Simulation summary

Ag occupying Mo sites at a symmetric tilt boundary in C11b MoSi2 (boundary plane (112), tilt axis [1-10]), 1.22 solute atoms per nm² | GGA-PBEsol (remark: not checked against measurements) | energy of segregation from the same kind of site in bulk MoSi2 to the most stable site (negative if bound) -0.78 eV